First-principles data

1. the reaction Ir(hfac)(CO)2* → Ir(hfac)(CO)* + CO* on Ir(211) precovered with 7.7 NH per nm², 1.82 nm² cell, hfac: hexafluoroacetylacetonate: optB88-vdW//rev-vdW-DF2 (remark: the same calculation in rev-vdW-DF2 missed its lab check on clean surfaces' barriers) E_a,app (from the gas-phase reactant) -1.72 eV
2. elementary step MoCl5* → MoCl4* + Cl* on tetragonal MoSi2(112) (Si termination) with CH3 pre-adsorbed at 6.5 per nm², surface cell area 1.24 nm²: rev-vdW-DF2 (remark: this method missed its lab check on clean surfaces' barriers; the layer has a lower arrangement that the search missed; the surface itself rearranges; may include a further rebuilding of the surface; any barrier to entering the layer is left out) E_a,app (from the gas-phase reactant) -0.69 eV
3. the reaction Rh(EtCp)(cod)* → Rh(cyclo[CH2CH2CHCHCH2CHCHCH])(EtCp)* + H* on Rh(111) precovered with 10.2 H per nm², 1.57 nm² cell, cod: 1,5-cyclooctadiene: r2SCAN+rVV10//rev-vdW-DF2 (remark: the same calculation in rev-vdW-DF2 missed its lab check on clean surfaces' barriers; any barrier to entering the layer is left out; the slab's lower magnetic state isn't used) E_a,app (from the gas-phase reactant) -1.25 eV
4. reaction SiH2Cl2* → SiH2Cl* + Cl* on Si-terminated CoSi2(111) precovered with 2.7 Me-amd per nm², 1.49 nm² cell, Me-amd: N,N'-dimethylacetamidinate: r2SCAN+rVV10//rev-vdW-DF2 (remark: the same calculation in rev-vdW-DF2 missed its lab check on clean surfaces' barriers; the layer has a lower arrangement that the search missed; the barrier may be too low, as DFT didn't follow the whole path; any barrier to entering the layer is left out) E_a,app (from the gas-phase reactant) -0.40 eV
5. reaction Ru(cod)(CO)3* → Ru(cyclo[CCH2CH2CHCHCH2CH2CH])(CO)3* + H* on Ru(0001) precovered with 1.3 cod per nm², 1.59 nm² cell, cod: 1,5-cyclooctadiene: rev-vdW-DF2 (remark: this method missed its lab check on clean surfaces' barriers; only an estimate, as no saddle converged) E_a,app (from the gas-phase reactant) -3.51 eV, transition-state energy relative to that on the clean surface, both referenced to the gas phase 0.24 eV
6. dissociation of adsorbed HCOOH into adsorbed CHOH and O on Mo(110) at an EtCp precoverage of 2.3 nm⁻², surface cell area 1.75 nm²: r2SCAN+rVV10//rev-vdW-DF2 (remark: the same calculation in rev-vdW-DF2 missed its lab check on clean surfaces' barriers; any barrier to entering the layer is left out) E_a,app (from the gas-phase reactant) -1.00 eV
7. reaction Cu(P(CH3)3)(acac)* → Cu(acac)* + P(CH3)3* on Al-terminated θ-CuAl2(001) precovered with 5.5 C2H5 per nm², 1.83 nm² cell, acac: acetylacetonate: r2SCAN+rVV10//rev-vdW-DF2 (remark: the same calculation in rev-vdW-DF2 missed its lab check on clean surfaces' barriers; the surface itself rearranges; the layer rearranges into a higher form than its reference, and a lower one may exist; a lower path, on which other bonds change too, may exist; any barrier to entering the layer is left out) E_a,app (from the gas-phase reactant) -0.69 eV
8. RuCl2(CO)3* dissociation to RuCl(CO)3* + Cl* on the Ru/Si termination of CsCl-type RuSi(110), Cl-precovered at 5.1 nm⁻², surface cell area 0.97 nm²: RPBE//rev-vdW-DF2 (remark: the surface itself rearranges; the layer rearranges into a higher form than its reference, and a lower one may exist) E_a,app (from the gas-phase reactant) 0.64 eV, transition-state energy relative to that on the clean surface, both referenced to the gas phase 1.63 eV
9. Si3H8* → SiH3SiH2SiH2* + H* on the Si-terminated TaSi2(10-12) surface with 3.9 N(CH3)2/nm² preadsorbed, surface cell area 1.53 nm²: optB88-vdW//rev-vdW-DF2 (remark: the same calculation in rev-vdW-DF2 missed its lab check on clean surfaces' barriers; the surface itself rearranges; the layer rearranges into a higher form than its reference, and a lower one may exist; any barrier to entering the layer is left out) E_a,app (from the gas-phase reactant) 0.25 eV
10. reaction Ni(acac)2* → Ni(CH3C(O)CHC(CH2)O)(acac)* + H* on Ni/Si-terminated NiSi(111) precovered with 3.9 I per nm², 1.54 nm² cell, acac: acetylacetonate: RPBE//rev-vdW-DF2 E_a,app (from the gas-phase reactant) 3.21 eV
11. dissociation of adsorbed SiHCl3 into adsorbed SiCl3 and H on the Si-terminated C54-TiSi2(111) surface precovered with 8.8 CH3/nm², surface cell area 1.36 nm²: optB88-vdW//rev-vdW-DF2 (remark: the same calculation in rev-vdW-DF2 missed its lab check on clean surfaces' barriers; the barrier may be too high, as the path starts above the reactants' lowest state; the surface itself rearranges; the layer rearranges into a higher form than its reference, and a lower one may exist; may include a further rebuilding of the surface; a lower path, on which other bonds change too, may exist; the barrier may be too low, as DFT didn't follow the whole path) E_a,app (from the gas-phase reactant) 1.14 eV
12. C2H2* → 2 CH* step on the Al/Co-terminated CoAl(110) surface at a precoverage of 4.4 AlCl per nm², surface cell area 0.91 nm²: rev-vdW-DF2 (remark: this method missed its lab check on clean surfaces' barriers; the barrier may be too high, as the path starts above the reactants' lowest state; any barrier to entering the layer is left out) E_a,app (from the gas-phase reactant) -1.31 eV